First-principles data

transition-state theory on r2SCAN+rVV10 predicts that the reaction MoO2Cl2 → MoO2Cl* + Cl* at a full inhibitor layer of 3-hexyne (bound by hexyne → C6H9* + ½ H2; 3.3 per nm²), less one molecule per cell, on clean Mo(110) surface (1.54 nm² cell, gas at 10 Pa) (remark: not checked against measurements; an unconfirmed saddle; other bonds change too; with estimated vibrations) has a common logarithm of the rate coefficient for the reverse process (per second) at 400 °C of 8.5.
transition-state theory on rev-vdW-DF2//r2SCAN+rVV10 predicts that the reaction MoOCl4 → MoOCl3* + Cl* at a full inhibitor layer of butanal (bound by butanal → C4H7O* + ½ H2; 5.6 per nm²), less one molecule per cell, on pristine (100) surface of TiN (1.78 nm² cell, gas at 10 Pa) (remark: not checked against measurements; from a constrained structure, not a true saddle; other bonds change too; with estimated vibrations) has a common logarithm of the rate coefficient for the reverse process (per second) at 400 °C of 12.0.
transition-state theory on r2SCAN+rVV10 predicts that the reaction O-[C5H13O2Si]* + Hf(OtBu)4 → O-Hf(OtBu)3* + [C5H13O2Si]OtBu* (Hf(OtBu)4 = tetrakis(tert-butoxo)hafnium) at a full inhibitor layer of trimethoxy(propyl)silane (bound by Si(nPr)(OMe)3 + H* → SiC5H13O2* + CH4O; 2.5 per nm²) on amorphous HfO2 with 6.7 OH per nm² (1.19 nm² cell, gas at 10 Pa) (remark: not checked against measurements; a higher saddle may lie on the way; an unconfirmed saddle; one patch of a glass that a learned potential made; other bonds change too; with estimated vibrations) has a common logarithm of the rate coefficient for the reverse process (per second) at 250 °C of 2.5.
transition-state theory on rev-vdW-DF2//r2SCAN+rVV10 gives the reaction HfI4 → HfI4* (between the inhibitors) at a full inhibitor layer of (dimethylamino)trimethylsilane (bound by SiMe3(NMe2) → SiC5H14N* + ½ H2; 2.0 per nm²) on clean W(110) surface (1.48 nm² cell, gas at 10 Pa) (remark: not checked against measurements; from a constrained structure, not a true saddle; other bonds change too; the inhibitors move aside, over an unknown barrier; the top may be a constrained point on the way into the layer; with estimated vibrations) a common logarithm of the rate coefficient for the reverse process (per second) at 250 °C of -8.1.
transition-state theory on optB88-vdW//r2SCAN+rVV10 gives the reaction Ru(dmpd)2 → C14H21Ru* + H* (by C-H scission; Ru(dmpd)2 = bis(2,4-dimethylpentadienyl)ruthenium) at a full inhibitor layer of bis(dimethylamino)dimethylsilane (bound by SiMe2(NMe2)2 → SiC6H17N2* + ½ H2; 1.9 per nm²), less one molecule per cell, on clean Ru(0001) surface (1.57 nm² cell, gas at 10 Pa) (remark: not checked against measurements; a higher saddle may lie on the way; a spectator ligand has slipped on or left its metal; an unconfirmed saddle; the inhibitors move aside, over an unknown barrier; with estimated vibrations) a common logarithm of the rate coefficient for the reverse process (per second) at 250 °C of 10.3 and a log10 of the reactive sticking coefficient at 250 °C of -0.1.
transition-state theory on HSE06-D3(BJ)//r2SCAN+rVV10 gives the reaction B2H6 → B2H5* + H* (in which further bonds part too, opening one of the surface's Si-O bonds) on dried amorphous SiO2, with strained, exposed Si and 1.4 free OH per nm² (1.45 nm² cell, gas at 10 Pa) (remark: r2SCAN+rVV10 missed its lab check on sticking probabilities; one patch of a glass that a learned potential made; other bonds change too; the slab has a lower form) a common logarithm of the rate coefficient for the reverse process (per second) at 250 °C of -3.6.
transition-state theory on r2SCAN+rVV10 predicts that the reaction Si-H* + MoOCl4 → Si-Cl* + MoHOCl3 on SiC (4H polytype, (0001) surface, one H bound to each top Si) (0.98 nm² cell, gas at 10 Pa) (remark: this method missed its lab check on sticking probabilities; on the hexagonally stacked one of this polytype's two terraces; with estimated vibrations) has a common logarithm of the rate coefficient for the reverse process (per second) at 250 °C of -8.6 and a log10 of the reactive sticking coefficient at 250 °C of -19.2.
transition-state theory on HSE06-D3(BJ)//r2SCAN+rVV10 predicts that the reaction O-H* + HfCp(OMe)3 → O-Hf(OMe)3* + CpH (HfCp(OMe)3 = (cyclopentadienyl)trimethoxohafnium) on hydroxylated monoclinic ZrO2 (-111) surface with a bridging OH density of 4.5 nm⁻² (1.33 nm² cell, gas at 10 Pa) (remark: r2SCAN+rVV10 missed its lab check on sticking probabilities) has a common logarithm of the rate coefficient for the reverse process (per second) at 250 °C of 5.0 and a log10 of the reactive sticking coefficient at 250 °C of 0.0.
transition-state theory on r2SCAN+rVV10 predicts that the reaction RuEt(CO)2* + H2 → RuH(CO)2* + C2H6 (with further changes of bonds) on Si(100)-(2×1), with one H on each dimer atom, carrying the product of Si-H* + RuCpEt(CO)2 → Si-RuEt(CO)2* + CpH (1.18 nm² cell, gas at 10 Pa) (remark: not checked against measurements; a lower path may exist; other bonds change too) has a common logarithm of the rate coefficient for the reverse process (per second) at 250 °C of 4.5.
transition-state theory on rev-vdW-DF2//r2SCAN+rVV10 predicts that the reaction O-H* + SiH3(nBu) → O-SiH2(nBu)* + H2 (SiH3(nBu) = butylsilane) on a-Al2O3 with a surface OH coverage of 7.2 per nm² (1.11 nm² cell, gas at 10 Pa) (remark: this method missed its lab check on sticking probabilities; a higher saddle may lie on the way; one patch of a glass that a learned potential made; the slab has a lower form) has a common logarithm of the rate coefficient for the reverse process (per second) at 250 °C of -2.2 and a log10 of the reactive sticking coefficient at 250 °C of -8.8.
transition-state theory on r2SCAN+rVV10 gives the reaction hexyne → C6H9* + H* (by C-H scission; hexyne = 3-hexyne) on clean (001) surface of C54-TiSi2 (1.57 nm² cell, gas at 10 Pa) (remark: this method missed its lab check on sticking probabilities; the slab has a lower form) a common logarithm of the rate coefficient for the reverse process (per second) at 250 °C of 9.9 and a log10 of the reactive sticking coefficient at 250 °C of 0.0.
transition-state theory on r2SCAN+rVV10 predicts that the reaction N-H* + Ru(EtCp)(dmpd) → N-Ru(EtCp)* + Hdmpd (Ru(EtCp)(dmpd) = (2,4-dimethylpentadienyl)(ethylcyclopentadienyl)ruthenium) at a full inhibitor layer of butanal (bound by butanal → C4H8O*; 0.9 per nm²) on a-Si3N4 slab terminated by NH2 (4.3 nm⁻²) and NH (4.3 nm⁻²) (1.16 nm² cell, gas at 10 Pa) (remark: not checked against measurements; from a constrained structure, not a true saddle; its edge-sharing tetrahedra may be unusually reactive; one patch of a glass that a learned potential made; the slab has a lower form; with estimated vibrations) has a common logarithm of the rate coefficient for the reverse process (per second) at 250 °C of 7.2 and a log10 of the reactive sticking coefficient at 250 °C of -10.4.
transition-state theory on HSE06-D3(BJ)//r2SCAN+rVV10 predicts that the reaction O-H* + SiMe2(NMe2)2 → O-SiMe2(NMe2)* + HNMe2 (with further changes of bonds; SiMe2(NMe2)2 = bis(dimethylamino)dimethylsilane) on native oxide of tungsten, modeled as amorphous WO3 with 4.1 OH per nm² (1.46 nm² cell, gas at 10 Pa) (remark: r2SCAN+rVV10 missed its lab check on sticking probabilities; a lower path may exist; one patch of a glass that a learned potential made; other bonds change too; the saddle may be that of another motion) has a common logarithm of the rate coefficient for the reverse process (per second) at 250 °C of 3.1 and a log10 of the reactive sticking coefficient at 250 °C of 0.0.
transition-state theory on optB88-vdW//r2SCAN+rVV10 gives the reaction C2H5O* + H2O → EtOH + OH* at a full inhibitor layer of ethanol (bound by EtOH → C2H5O* + ½ H2; 4.7 per nm²) on clean Cu(111) surface (1.48 nm² cell, gas at 10 Pa) (remark: r2SCAN+rVV10 missed its lab check on layers' densities and losses) a common logarithm of the rate coefficient for the reverse process (per second) at 250 °C of 11.3, a −k_B d ln k_des/d(1/T) of the gaseous product at 250 °C of 0.74 eV, a log10 of the first-order rate constant for desorption of the gaseous product in s⁻¹ at 250 °C of 9.9 and a log10 of the reactive sticking coefficient at 250 °C of -3.2.
transition-state theory on optB88-vdW//r2SCAN+rVV10 predicts that the reaction O-H* + SiMe2(NMe2)2 → O-SiMe2(NMe2)* + HNMe2 (SiMe2(NMe2)2 = bis(dimethylamino)dimethylsilane) on disordered RuO2 layer on Ru(0001), with 3.8 OH per nm² (a model of ruthenium's native oxide) (1.57 nm² cell, gas at 10 Pa) (remark: r2SCAN+rVV10 missed its lab check on sticking probabilities; a higher saddle may lie on the way; its electronic state is in doubt; one patch of a glass that a learned potential made; with estimated vibrations) has a common logarithm of the rate coefficient for the reverse process (per second) at 250 °C of 11.7 and a log10 of the reactive sticking coefficient at 250 °C of 0.0.
transition-state theory on rev-vdW-DF2//r2SCAN+rVV10 gives the reaction [C2H3O2]* + HfCl4 → Cl* + [C2H3O2]HfCl3* at a full inhibitor layer of acetic acid (bound by AcOH → C2H3O2* + ½ H2; 7.2 per nm²) on clean Pt(111) surface (1.67 nm² cell, gas at 10 Pa) (remark: not checked against measurements; an inhibitor lifts off the surface, over an unknown barrier; an unconfirmed saddle; includes a rearrangement of the surface; with estimated vibrations) a common logarithm of the rate coefficient for the reverse process (per second) at 250 °C of 2.9 and a log10 of the forward rate per site in s⁻¹ at 250 °C, ignoring the reverse reaction of 3.5.
transition-state theory on optB88-vdW//r2SCAN+rVV10 predicts that the reaction BuSH → SBu* + H* (by S-H scission; BuSH = butanethiol) on pristine NiSi(010) in the Pnma setting, where b is the smallest lattice parameter (1.13 nm² cell, gas at 10 Pa) (remark: r2SCAN+rVV10 missed its lab check on sticking probabilities; the slab has a lower form) has a common logarithm of the rate coefficient for the reverse process (per second) at 250 °C of 3.1 and a log10 of the reactive sticking coefficient at 250 °C of 0.0.